## BaIrPtGa$_{2}$ (100) surface (P4/nmm), 6.6 Å thick film
r²SCAN results
work function: 3.55 eV

## TiTa$_{4}$W$_{5}$ (P4/mmm)
EAM (force field) results
remark: without LO-TO splitting
highest phonon wavenumber at q = 0 (without LO–TO splitting): 249 cm⁻¹

## VB2F8 (C2/m), neutral Cu interstitial, 33-atom cell, from the pure elements
HSE06+D3(BJ) results
remark: doubtful: it includes the strain energy of another functional's geometry
E$_{f}$: 3.76 eV

## ordered W$_{0.75}$Mo$_{0.25}$ (I4/mmm)
PET-OMat-S (machine-learned potential) results
formation energy from the elements: -0.01 eV atom⁻¹

## SrCuCl$_{4}$ (I4/mcm)
LDA results
max. atomic spin moment m$_{s}$: 0.325 μB

## SrZnC2N4 (P21/m), neutral C-on-Zn antisite, 32-atom cell, from the pure elements
LDA results
remark: doubtful: it includes the strain energy of another functional's geometry
E$_{f}$: 2.54 eV

## Sc$_{2}$S$_{2}$Se (100) surface (Immm), 14.9 Å thick film
rev-vdW-DF2 results
computed min. direct gap: 1.261 eV

## CrFeSi (110) surface (F$\bar{4}$3m), 9.4 Å thick film
TM results
surface energy σ: 3.24 J/m2

## Ga$_{6}$PSb$_{3}$As$_{2}$ (C2)
PBE0-1/3 results
computed band-gap energy: 1.82 eV

## ScCu4In (F-43m), Ag substituting for Cu, 1 in 16
GGA-PBEsol results
density of states within about 0.4 eV of the Fermi energy: 0.226 states/eV per atom

## ordered WTe$_{1.25}$S$_{0.75}$ (Cm)
r2SCAN+rVV10 results
remark: doubtful
CBM effective mass: 0.54 m₀

## Fe$_{9}$Al$_{2}$Ga (P$\bar{3}$m1)
r²SCAN results
computed band-gap energy: 0.00 eV

## CdZnSeTe (Pmn21), Ga substituting for Zn, 1 in 8
LDA results
remark: doubtful: it includes the strain energy of another functional's geometry
substitution energy E$_{sub}$: 0.82 eV

## YNbN$_{2}$ (P6$_{3}$/mmc)
PET-OMat-S (machine-learned potential) results
bulk modulus K: 215 GPa

## K2TiBr4I2 (C2/m), (001) surface, 18.7 Å film
PET-OMat-S (machine-learned potential) results
surface energy σ: 0.03 J/m2

## P$_{2}$WO$_{8}$, nitrogen replacing phosphorus (N$_{\mathrm{P}}$) in a sheet, 1 of 6 replaced
HSE results
remark: doubtful
E$_{vac}$ − E$_{CBM}$: 8.07 eV

## Ca$_{3}$YAl$_{8}$ (P3m1)
HISS results
density of states within about 0.4 eV of the Fermi energy: 0.416 states/eV per atom

## Y$_{6}$PbGeC$_{2}$ (Fm$\bar{3}$m)
HSE results
computed band-gap energy: 0.00 eV

## NbV3O8 (C2/m)
GGA-PBEsol results
density of states within about 0.4 eV of the Fermi energy: 0.502 states/eV per atom
spin polarization around the Fermi energy: 10.70 %
max. atomic spin moment m$_{s}$: 1.580 μB

## NaRuPb$_{2}$O$_{6}$ (001) surface (P2$_{1}$/c), 16.1 Å thick film
HSE results
remark: doubtful: it includes the strain energy of another functional's geometry
surface energy σ: 0.47 J/m2

## V$_{2}$NAs (11$\bar{2}$0) surface (P6$_{3}$/mmc), 7.6 Å thick film
GGA-PBEsol results
work function: 4.52 eV

## K$_{2}$MoCl$_{4}$Br$_{2}$ (C2/m)
GGA-PBEsol results
computed band-gap energy: 0.00 eV

## ZnCrAlS4 (Imma), neutral Al-on-Zn antisite, 28-atom cell
HSE results
remark: doubtful: the moment doesn't fit the electron count, so bands are partly filled on this k-mesh
computed widest DOS gap near the Fermi level E$_{F}$: 1.920 eV
computed energy gap between occupied and unoccupied states: 0.000 eV
M$_{tot}$ per cell: 12.75 μB
max. atomic spin moment m$_{s}$: 3.148 μB

## Pt$_{2}$NiAl$_{4}$ (10$\bar{1}$0) surface (R$\bar{3}$m), 4.8 Å thick film
HSE results
work function: 4.44 eV

## ZrNbAlC (P$\bar{3}$m1), silicon replacing aluminum (Si$_{\mathrm{Al}}$), 1 of 8 replaced
TM results
remark: doubtful: it includes the strain energy of another functional's geometry
substitution energy E$_{sub}$: -0.49 eV

## Mg4FeRh5 (P4/mmm), (101) surface, 9.0 Å film
GGA-PBEsol results
density of states within about 0.2 eV of the Fermi energy: 0.720 states/eV per atom
spin polarization around the Fermi energy: 9.57 %
max. atomic spin moment m$_{s}$: 3.213 μB

## AuBiO$_{2}$ (010) surface (P2$_{1}$/m), 10.9 Å thick film
r2SCAN+D3(BJ) results
E$_{vac}$ − E$_{CBM}$: 3.43 eV

## MnCo3Se4 (P-43m), Cr substituting for Mn, 1 in 4
optPBE-vdW results
density of states within about 0.4 eV of the Fermi energy: 0.960 states/eV per atom
spin polarization around the Fermi energy: -2.43 %
M$_{tot}$ per cell: 6.366 μB
max. atomic spin moment m$_{s}$: 1.622 μB

## MgCu$_{2}$P$_{2}$O$_{8}$ (C2), neutral oxygen vacancy (V$_{\mathrm{O}}$) (site 2 of 4), 52-atom supercell, elemental reference states
HSE results
remark: doubtful: it includes the strain energy of another functional's geometry
E$_{f}$: 4.11 eV

## ThOsSi$_{3}$ (I4mm), neutral thorium antisite on the osmium site (Th$_{\mathrm{Os}}$), 25-atom supercell, elemental reference states
GGA-PBEsol results
E$_{f}$: 5.41 eV

## ZrAgGe$_{2}$ (P4/nmm)
r²SCAN results
density of states within about 0.4 eV of the Fermi energy: 0.385 states/eV per atom

## HfNb$_{2}$Sn (100) surface (P2$_{1}$/m), 12.7 Å thick film
GGA-PBEsol results
density of states within about 0.2 eV of the Fermi energy: 0.958 states/eV per atom